First-principles data

At the r2SCAN ΔSCF level, a Zn atom (neighbours O at 1.91, 1.97 and 2.03 Å; H at 1.67 Å; nearest metal Ga at 3.08 Å; 1.58 Å from the defect) at an O vacancy holding one H (charge -1; as H on metal; the missing O was bonded to 2 In, 1 Ga and 1 Zn; nearest metals Zn at 1.6 Å, Ga at 2.2 Å, In at 2.4 Å, Ga at 3.1 Å and In at 3.3 Å) in amorphous InGaZnO4 (remark: not checked against measurements; a learned potential made the glass; metals trap two of the electrons, and in HSE06 such forms are almost never as stable as charge +1; without the cell's charged background, about 0.2 eV higher per unit of positive charge) shows a core-level Zn 2p binding-energy shift (relative to its element's mean in the defect-free film) of -0.11 eV.